First-principles data

compound, symmetry, system, functional, remark, result
AlSn, "P-6m2, hexagonal", uniaxially strained by -4.5% along [0001], DFT-PBE, -, lowest zone-center optical phonon frequency (negative if imaginary) 114.6 1/cm
O9Pb3SnZr2, "Pm, monoclinic", -, WC, -, ΔHf -2.22 eV/atom
ordered Ta0.2Nb0.8N, "Amm2, orthorhombic", -, DFT-r2SCAN, -, theoretical band gap Eg 0.00 eV
Pb3Si5, "Pmm2, orthorhombic", -, PET-OMat-S (machine-learned potential), -, bulk elastic modulus 49 GPa
ordered Cs0.5Na1.5Se3, "Cm, monoclinic", -, PET-MAD-S 1.6 (machine-learned potential), -, lowest zone-center optical phonon frequency (negative if imaginary) 30.60 1/cm
F8PTa, "Cmmm, orthorhombic", using the AsTaF8 cell parameters, PBE0@PBE, -, theoretical min. direct gap 4.847 eV
Au2CuInSn4, P2/m, -, WC, -, density of states N(E) averaged over approximately EF ± 0.2 eV 0.426 states/eV per atom
ordered SnGe0.5Si0.5O3, "R3, rhombohedral", -, DFT-PBE, doubtful: it includes the strain energy of another functional's geometry, ΔHf -1.80 eV/atom
AgCl2Rb, "P-3m1, trigonal", -, DFT-r2SCAN, -, ΔHf -1.35 eV/atom
CHfMoN, "P3m1, trigonal", -, SevenNet-l3i5 (machine-learned potential), -, lowest zone-center optical phonon frequency (negative if imaginary) 146.3 1/cm
α-tantalum, -, under an applied pressure of 12 GPa, PBEsol+SOC, -, density of states N(E) averaged over approximately EF ± 0.2 eV 1.302 states/eV per atom; mean magnitude of the group velocity on the Fermi surface 6.279 10⁵ m/s
TaNb3N4, P-6m2, -, PET-OMAD-S (machine-learned potential), -, ΔHf -1.36 eV/atom